Calculated properties

Crystal & Case & Theory & Remark & Result \\
\hline
(0001) surface of β-Si3N4 bearing 6.0 chlorine atoms and 6.0 NH groups per square nanometer & reaction N-H* + HfCp(NMe2)3 → N-Hf(C5H5)(NMe2)2* + HNMe2 (HfCp(NMe2)3 = (cyclopentadienyl)tris(dimethylamido)hafnium), at a gas pressure of 10 Pa, in a 1.50 nm² simulation cell & transition-state theory on optB88-vdW//r2SCAN+rVV10 & r2SCAN+rVV10 missed its lab check on sticking probabilities; a higher saddle may lie on the way; an unconfirmed saddle; an upper limit; with estimated vibrations & log10 of the rate constant of the reaction from the adsorbed state in s⁻¹ (250 °C) -23.8 \\
amorphous HfO2 with 6.7×10¹⁴ OH/cm² & reaction HfI4 → HfI4* (between the inhibitors) at a full inhibitor layer of (dimethylamino)trimethylsilane (bound by SiMe3(NMe2) + H* → SiC3H9* + C2H7N; 2.5 per nm²), less one molecule per cell,, at a gas pressure of 10 Pa, in a 1.19 nm² simulation cell & transition-state theory on HSE06-D3(BJ)//r2SCAN+rVV10 & not checked against measurements; a higher saddle may lie on the way; a lower path may exist; from a constrained structure, not a true saddle; one patch of a glass that a learned potential made; the top may be a constrained point on the way into the layer; with estimated vibrations & log10 of the rate constant of the reaction from the adsorbed state in s⁻¹ (250 °C) 2.7 \\
amorphous SiO2 with 4.1 OH per nm² & reaction O-H* + Mo(MeCp)(CO)2(NO) → O-Mo(CO)2(NO)* + MeCpH (Mo(MeCp)(CO)2(NO) = dicarbonyl(methylcyclopentadienyl)(nitrosyl)molybdenum) at a full inhibitor layer of acetic acid (bound by AcOH + OH* → C2H3O2* + H2O; 3.4 per nm²), 1.45 nm² cell, gas at 10 Pa & transition-state theory on optB88-vdW//r2SCAN+rVV10 & not checked against measurements; one patch of a glass that a learned potential made; the slab has a lower form; with estimated vibrations & log10 of the rate constant of the reaction from the adsorbed state in s⁻¹ (250 °C) -11.1 \\
Cp2MoH2-exposed amorphous TiO2 (4.1 OH·nm⁻²) carrying O-MoH(C5H5)2* from reaction with O-H*, with H2 released & reaction MoH(C5H5)2* + H2 → MoH2(C5H5)* + CpH, at a gas pressure of 10 Pa, in a 1.46 nm² simulation cell & transition-state theory on rev-vdW-DF2//r2SCAN+rVV10 & not checked against measurements; a lower path may exist; one patch of a glass that a learned potential made; the adsorbed and transition states count from slightly different forms of the surface; the reference surface relaxed to a lower form; the surface rearranged as it relaxed; with estimated vibrations & log10 of the rate constant of the reaction from the adsorbed state in s⁻¹ (250 °C) -5.6 \\
Ru (0001), bare & reaction HfCl4 → HfCl3* + Cl* at a full inhibitor layer of 1-octanethiol (bound by OctSH → C8H17S* + ½ H2; 5.7 per nm²), at a gas pressure of 10 Pa, in a 1.57 nm² simulation cell & transition-state theory on rev-vdW-DF2//r2SCAN+rVV10 & not checked against measurements; from a constrained structure, not a true saddle; the top may be a constrained point on the way into the layer; with estimated vibrations & log10 of the rate constant of the reaction from the adsorbed state in s⁻¹ (250 °C) -21.0 \\
OH-terminated wurtzite ZnO(0001) with a bridging hydroxyl density of 5.6 nm⁻² & reaction Hf(NMe2)4 → Hf(NMe2)3* + NMe2* (Hf(NMe2)4 = tetrakis(dimethylamido)hafnium) at a full inhibitor layer of aniline (bound by aniline + OH* → C6H6N* + H2O; 4.9 per nm²), at a gas pressure of 10 Pa, in a 1.44 nm² simulation cell & transition-state theory on HSE06-D3(BJ)//r2SCAN+rVV10 & not checked against measurements; from a constrained structure, not a true saddle; the polar slab has an unscreened field; with estimated vibrations & log10 of the rate constant of the reaction from the adsorbed state in s⁻¹ (250 °C) -69.8 \\
bare TiN(100) slab & reaction Ru(EtCp)(NC4H4) → Ru(EtCp)* + NC4H4* (Ru(EtCp)(NC4H4) = (ethylcyclopentadienyl)(pyrrolyl)ruthenium) at a full inhibitor layer of acetylacetone (enol) (bound by Hacac → C5H7O2* + ½ H2; 3.4 per nm²), at a gas pressure of 10 Pa, in a 1.78 nm² simulation cell & transition-state theory on rev-vdW-DF2//r2SCAN+rVV10 & not checked against measurements; a surface atom is drawn up, over an unknown barrier; from a constrained structure, not a true saddle; its electronic state is in doubt; with estimated vibrations & log10 of the rate constant of the reaction from the adsorbed state in s⁻¹ (250 °C) -52.4 \\
Co (0001), bare & reaction Ru(tmm)(CO)3 → Ru(tmm)(CO)2* + CO* (Ru(tmm)(CO)3 = tricarbonyl(trimethylenemethane)ruthenium) at a full inhibitor layer of butanal (bound by butanal → C4H7O* + ½ H2; 6.1 per nm²), less one molecule per cell,, at a gas pressure of 10 Pa, in a 1.47 nm² simulation cell & transition-state theory on rev-vdW-DF2//r2SCAN+rVV10 & not checked against measurements; from a constrained structure, not a true saddle; the inhibitors move aside, over an unknown barrier; the reference layer relaxed to a lower form; the top may be a constrained point on the way into the layer; with estimated vibrations & log10 of the rate constant of the reaction from the adsorbed state in s⁻¹ (250 °C) -14.7 \\
hydroxylated monoclinic ZrO2(-111), with 4.5 bridging OH per nm², carrying the product of Ru(dmbd)(CO)3 → Ru(dmbd)(CO)2* + CO & reaction Ru(dmbd)(CO)2* + H2 → RuH(CO)2(dmbd·H)*, 1.33 nm² cell, gas at 10 Pa & transition-state theory on optB88-vdW//r2SCAN+rVV10 & not checked against measurements; an unconfirmed saddle; with estimated vibrations & log10 of the rate constant of the reaction from the adsorbed state in s⁻¹ (250 °C) -0.4 \\
W (110), bare & reaction Mo(NtBu)2(NMe2)2 → Mo(NtBu)(NMe2)2* + NtBu* (Mo(NtBu)2(NMe2)2 = bis(tert-butylimido)bis(dimethylamido)molybdenum) at a full inhibitor layer of butanethiol (bound by BuSH → C4H9S* + ½ H2; 6.1 per nm²), at a gas pressure of 10 Pa, in a 1.48 nm² simulation cell & transition-state theory on optB88-vdW//r2SCAN+rVV10 & not checked against measurements; a surface atom is drawn up, over an unknown barrier; from a constrained structure, not a true saddle; the top may be a constrained point on the way into the layer; with estimated vibrations & log10 of the rate constant of the reaction from the adsorbed state in s⁻¹ (250 °C) -78.4 \\
amorphous Al2O3 with 7.2×10¹⁴ OH/cm² & reaction [C5H7O2]* + Mo(NMe2)4 → NMe2* + [C5H7O2]Mo(NMe2)3* (Mo(NMe2)4 = tetrakis(dimethylamido)molybdenum) at a full inhibitor layer of acetylacetone (enol) (bound by Hacac + OH* → C5H7O2* + H2O; 3.6 per nm²), at a gas pressure of 10 Pa, in a 1.11 nm² simulation cell & transition-state theory on r2SCAN+rVV10 & not checked against measurements; from a constrained structure, not a true saddle; one patch of a glass that a learned potential made; the slab has a lower form; the top may be a constrained point on the way into the layer; with estimated vibrations & log10 of the rate constant of the reaction from the adsorbed state in s⁻¹ (250 °C) -15.5 \\
Cu (111), bare & reaction Hf(OiPr)4 → Hf(OiPr)3* + OiPr* (Hf(OiPr)4 = tetraisopropoxohafnium) at a full inhibitor layer of acetic acid (bound by AcOH → C2H3O2* + ½ H2; 6.7 per nm²), less one molecule per cell,, at a gas pressure of 10 Pa, in a 1.48 nm² simulation cell & transition-state theory on rev-vdW-DF2//r2SCAN+rVV10 & not checked against measurements; the inhibitors move aside, over an unknown barrier; with estimated vibrations & log10 of the rate constant of the reaction from the adsorbed state in s⁻¹ (250 °C) -0.9 \\
Si0.5Ge0.5(100)-(2×1), with one H on each dimer atom & reaction Si-H* + GeCl4 → Si-Cl* + GeHCl3, 1.22 nm² cell, gas at 10 Pa & transition-state theory on rev-vdW-DF2//r2SCAN+rVV10 & this method missed its lab check on sticking probabilities; one random arrangement of the alloy; with estimated vibrations & log10 of the rate constant of the reaction from the adsorbed state in s⁻¹ (250 °C) 1.7 \\
amorphous WO3 with an OH density of 4.1 nm⁻², as a model of native W oxide & reaction MoCl5 → MoCl4* + Cl* at a full inhibitor layer of ethanol (bound by EtOH + OH* → C2H5O* + H2O; 3.4 per nm²), at a gas pressure of 10 Pa, in a 1.46 nm² simulation cell & transition-state theory on optB88-vdW//r2SCAN+rVV10 & not checked against measurements; one patch of a glass that a learned potential made; with estimated vibrations & log10 of the rate constant of the reaction from the adsorbed state in s⁻¹ (400 °C) 11.4 \\
a-MoO3 with 4.1 OH/nm² (Mo native oxide model) & reaction [C5H4N]H* + Ru(EtCp)2 → [C5H4N]Ru(EtCp)* + EtCpH (Ru(EtCp)2 = bis(ethylcyclopentadienyl)ruthenium) at a full inhibitor layer of pyridine (bound by pyridine → C5H4N* + H*; 2.0 per nm²), at a gas pressure of 10 Pa, in a 1.46 nm² simulation cell & transition-state theory on HSE06-D3(BJ)//r2SCAN+rVV10 & not checked against measurements; a structure isn't fully relaxed; from a constrained structure, not a true saddle; its electronic state is in doubt; one patch of a glass that a learned potential made; with estimated vibrations & log10 of the rate constant of the reaction from the adsorbed state in s⁻¹ (250 °C) -17.7 \\
model of the native oxide film on cobalt, wurtzite CoO(0001) with bridging OH at a surface density of 5.7 nm⁻² & reaction RuCpEt(CO)2 → Ru(C5H5)Et(CO)* + CO (RuCpEt(CO)2 = dicarbonyl(cyclopentadienyl)(ethyl)ruthenium), at a gas pressure of 10 Pa, in a 1.40 nm² simulation cell & transition-state theory on HSE06-D3(BJ)//r2SCAN+rVV10 & r2SCAN+rVV10 missed its lab check on sticking probabilities; a higher saddle may lie on the way; with estimated vibrations & log10 of the rate constant of the reaction from the adsorbed state in s⁻¹ (250 °C) -8.9 \\
amorphous InGaZnO4 with 6.9×10¹⁴ OH/cm² & reaction [C6H6N]* + Ru(tmm)(CO)3 → [C6H6N]Ru(tmm)(CO)2* + CO (Ru(tmm)(CO)3 = tricarbonyl(trimethylenemethane)ruthenium) at a full inhibitor layer of aniline (bound by aniline + OH* → C6H6N* + H2O; 4.3 per nm²), less one molecule per cell,, at a gas pressure of 10 Pa, in a 1.16 nm² simulation cell & transition-state theory on optB88-vdW//r2SCAN+rVV10 & not checked against measurements; a higher saddle may lie on the way; a spectator ligand has slipped on or left its metal; one patch of a glass that a learned potential made; the slab has a lower form; with estimated vibrations & log10 of the rate constant of the reaction from the adsorbed state in s⁻¹ (250 °C) -17.5 \\
bare C54-TiSi2(001) & reaction [C4H7O]* + Hf(NMe2)4 → NMe2* + [C4H7O]Hf(NMe2)3* (Hf(NMe2)4 = tetrakis(dimethylamido)hafnium) at a full inhibitor layer of butanal (bound by butanal → C4H7O* + H*; 3.8 per nm²), 1.57 nm² cell, gas at 10 Pa & transition-state theory on rev-vdW-DF2//r2SCAN+rVV10 & not checked against measurements; from a constrained structure, not a true saddle; the slab has a lower form; with estimated vibrations & log10 of the rate constant of the reaction from the adsorbed state in s⁻¹ (250 °C) -7.7 \\
Cu2O(100) with 5.6 bridging OH per nm² (a model of copper's native oxide), carrying the product of Ru(C6H6)(chd) → C12H13Ru* + H* (by C-H scission, and then H2O leaves to the gas, taking the surface's OH with it) & reaction Ru(chd)(C6H5)* + H2 → RuH(C6H5)(chd·H)*, at a gas pressure of 10 Pa, in a 1.43 nm² simulation cell & transition-state theory on rev-vdW-DF2//r2SCAN+rVV10 & not checked against measurements; a barrierless path may exist; a lower path may exist; the precursor's own reaction is doubtful; with estimated vibrations & log10 of the rate constant of the reaction from the adsorbed state in s⁻¹ (250 °C) -3.1 \\
Mo(110), with half a layer of O in threefold hollows (2×1) & reaction [C4H9S]* + MoCl5 → Cl* + [C4H9S]MoCl4* at a full inhibitor layer of butanethiol (bound by BuSH → C4H9S* + ½ H2; 5.0 per nm²), less one molecule per cell,, 1.82 nm² cell, gas at 10 Pa & transition-state theory on optB88-vdW//r2SCAN+rVV10 & not checked against measurements; each molecule is taken to wait as the bound ion; from a constrained structure, not a true saddle; the adsorbed precursor is ionized, so this holds only at about one per cell; the reference layer relaxed to a lower form; the top may be a constrained point on the way into the layer; with estimated vibrations & log10 of the rate constant of the reaction from the adsorbed state in s⁻¹ (400 °C) 9.9 \\
bare TiC(100) slab & reaction Ru(tmm)(CO)3 → C7H5O3Ru* + H* (by C-H scission; Ru(tmm)(CO)3 = tricarbonyl(trimethylenemethane)ruthenium), at a gas pressure of 10 Pa, in a 1.21 nm² simulation cell & transition-state theory on optB88-vdW//r2SCAN+rVV10 & r2SCAN+rVV10 missed its lab check on sticking probabilities; a lower, reacted state exists; with estimated vibrations & log10 of the rate constant of the reaction from the adsorbed state in s⁻¹ (250 °C) -2.8 \\
Ge(100)-(2×1) with two H per dimer, one on each dimer atom & reaction Si2H6 → SiH2(SiH3)* + H*, at a gas pressure of 10 Pa, in a 1.28 nm² simulation cell & transition-state theory on HSE06-D3(BJ)//r2SCAN+rVV10 & r2SCAN+rVV10 missed its lab check on sticking probabilities; with estimated vibrations & log10 of the rate constant of the reaction from the adsorbed state in s⁻¹ (250 °C) -5.8 \\
hexagonal-phase La2O3(0001) hydroxylated to 10.0 OH groups/nm² & reaction MoO2Cl2 → MoO2Cl* + Cl* at a full inhibitor layer of aniline (bound by aniline + OH* → C6H6N* + H2O; 3.3 per nm²), less one molecule per cell,, at a gas pressure of 10 Pa, in a 1.20 nm² simulation cell & transition-state theory on HSE06-D3(BJ)//r2SCAN+rVV10 & not checked against measurements; from a constrained structure, not a true saddle; the slab has a lower form; the surface has many forms, and lower ones may exist; with estimated vibrations & log10 of the rate constant of the reaction from the adsorbed state in s⁻¹ (400 °C) 11.9 \\
bare Pt(111) & reaction [C2H3O2]* + MoO2Cl2 → Cl* + [C2H3O2]MoO2Cl* at a full inhibitor layer of acetic acid (bound by AcOH → C2H3O2* + ½ H2; 7.2 per nm²), 1.67 nm² cell, gas at 10 Pa & transition-state theory on rev-vdW-DF2//r2SCAN+rVV10 & not checked against measurements; with estimated vibrations & log10 of the rate constant of the reaction from the adsorbed state in s⁻¹ (400 °C) -0.6 \\